DFT results

We ran RPBE//r2SCAN+rVV10 on the reaction F(g) → F(surface) on F adsorbed on clean Cu(110), coverage 8.4 nm⁻² (periodic surface cell, 0.72 nm² in area) (remark: r2SCAN+rVV10 missed its lab check) and found that its coverage-averaged reaction energy, 0 → this coverage is -3.58 eV.

When the reaction Cl(surface) + 1/2 F2(g) → F(surface) + 1/2 Cl2(g) on Si0.5Ge0.5(100)-(2×1) with one Cl per dimer atom, after substituting F for 0.8 Cl per nm² (periodic surface cell, 1.23 nm² in area) is calculated with RPBE//r2SCAN+rVV10 (remark: r2SCAN+rVV10 missed its lab check on metals; one random arrangement of the alloy), the coverage-averaged reaction energy, 0 → this coverage is -2.05 eV.

We ran rev-vdW-DF2//r2SCAN+rVV10 on the reaction 1/2 Cl2(g) → Cl(surface) on TiN(111), with a full layer of O in the places of the next N, after adsorbing 19.4 Cl per nm² (0.93 nm² cell) (remark: not checked against measurements; a rebuilt layer, which a real surface needn't reach) and found that its coverage-averaged reaction energy, 0 → this coverage is -1.06 eV and its interval-averaged reaction energy (coverage from 12.9/nm² to the current coverage) is -0.84 eV.

When the reaction HF(g) → HF(surface, split or whole) on hydroxylated monoclinic HfO2(001), with 7.6 bridging OH per nm², after adsorbing 5.7 HF per nm² (1.05 nm² cell) is calculated with rev-vdW-DF2//r2SCAN+rVV10 (remark: not checked against measurements; a rebuilt layer, which a real surface needn't reach), the coverage-averaged reaction energy, 0 → this coverage is -1.37 eV and the interval-averaged reaction energy (coverage from 3.8/nm² to the current coverage) is -1.29 eV.

We ran r2SCAN+rVV10 on the reaction OH(surface) + HCl(g) → Cl(surface) + H2O(g) on OH-terminated a-SiO2 (rearranged) after substitution of Cl for 0.7 OH per nm² (periodic surface cell, 1.45 nm² in area) (remark: not checked against measurements; one patch of a glass that a learned potential made) and found that its coverage-averaged reaction energy, 0 → this coverage is 0.20 eV.

We ran RPBE//r2SCAN+rVV10 on the reaction HCl(g) → HCl(surface, split or whole) on initially bare wurtzite ZnO(10-10), after adsorbing 8.9 HCl per nm² (1.34 nm² cell) (remark: not checked against measurements; a rebuilt layer, which a real surface needn't reach) and found that its coverage-averaged reaction energy, 0 → this coverage is -1.28 eV and its interval-averaged reaction energy (coverage from 6.0/nm² to the current coverage) is -1.10 eV.

When the reaction O(surface) + F2(g) → 2 F(surface) + 1/2 O2(g) on initially bare (110)-oriented rutile TiO2 after replacement of 3.5 × 10¹⁴ O atoms/cm² with 2 F per atom removed (periodic surface cell, 1.15 nm² in area) is calculated with HSE06//r2SCAN+rVV10 (remark: not checked against measurements; sensitive to the slab's thickness), the coverage-averaged reaction energy, 0 → this coverage is -4.68 eV.

We ran r2SCAN+rVV10 on the reaction HF(g) → HF(surface, split or whole) on initially clean AlN(10-10) with 9.7 adsorbed HF molecules per nm² (periodic surface cell, 0.93 nm² in area) (remark: not checked against measurements; a rebuilt layer, which a real surface needn't reach) and found that its coverage-averaged reaction energy, 0 → this coverage is -2.82 eV and its interval-averaged reaction energy (coverage from 6.5/nm² to the current coverage) is -1.10 eV.

When the reaction N(g) → N(surface) on N-adsorbed Ge(100) (θ = 1.6 N/nm², clean starting surface: p(2×2), buckled dimers) (periodic surface cell, 1.28 nm² in area) is calculated with r2SCAN+rVV10 (remark: this method missed its lab check on metals; a rebuilt layer, which a real surface needn't reach), the coverage-averaged reaction energy, 0 → this coverage is -4.60 eV.

When the reaction HBr(g) → Br(surface) + 1/2 H2(g) on Br adsorbed on clean Mo(110), coverage 3.6 nm⁻² (periodic surface cell, 0.84 nm² in area) is calculated with rev-vdW-DF2//r2SCAN+rVV10 (remark: r2SCAN+rVV10 missed its lab check), the coverage-averaged reaction energy, 0 → this coverage is -2.40 eV.

We ran r2SCAN+rVV10 on the reaction 1/2 S2(g) → S(surface) on S/RuAl(110) with 1.0 S atoms nm⁻² adsorbed on the originally clean surface (periodic surface cell, 1.00 nm² in area) (remark: this method missed its lab check; r2SCAN+rVV10's magnetism here may be an artefact) and found that its coverage-averaged reaction energy, 0 → this coverage is -3.05 eV.

We ran rev-vdW-DF2//r2SCAN+rVV10 on the reaction 1/2 S2(g) → S(surface) on S adsorbed on clean Al(111), coverage 1.2 nm⁻² (periodic surface cell, 0.83 nm² in area) (remark: r2SCAN+rVV10 missed its lab check) and found that its coverage-averaged reaction energy, 0 → this coverage is -2.60 eV.

We ran HSE06//r2SCAN+rVV10 on the reaction Cl(surface) + HF(g) → F(surface) + HCl(g) on Cl-capped Si(100)-(2×1) dimer surface, one Cl per dimer atom, after F substitution of 0.8 Cl per square nanometre (periodic surface cell, 1.18 nm² in area) (remark: r2SCAN+rVV10 missed its lab check on metals) and found that its coverage-averaged reaction energy, 0 → this coverage is -0.21 eV.

We ran RPBE//r2SCAN+rVV10 on the reaction HCl(g) → Cl(surface) + 1/2 H2(g) on Cl adsorbed on clean Pt(110), coverage 1.1 nm⁻² (periodic surface cell, 0.87 nm² in area) (remark: r2SCAN+rVV10 missed its lab check; its electronic state is in doubt; r2SCAN+rVV10's magnetism here may be an artefact) and found that its coverage-averaged reaction energy, 0 → this coverage is -0.69 eV.

When the reaction Cl(g) → Cl(surface) on Ir(111), with a quarter layer of O in fcc hollows (2×2), after adsorbing 3.9 Cl per nm² (periodic surface cell, 1.02 nm² in area) is calculated with rev-vdW-DF2//r2SCAN+rVV10 (remark: r2SCAN+rVV10 missed its lab check), the coverage-averaged reaction energy, 0 → this coverage is -2.93 eV.

We ran HSE06//r2SCAN+rVV10 on the reaction O(surface) + F2(g) → 2 F(surface) + 1/2 O2(g) on reconstructed clean β-Ga2O3(010) surface after replacement of 0.7 O atoms per nm² with 2 F each (periodic surface cell, 1.37 nm² in area) (remark: not checked against measurements; a rebuilt layer, which a real surface needn't reach) and found that its coverage-averaged reaction energy, 0 → this coverage is -5.42 eV.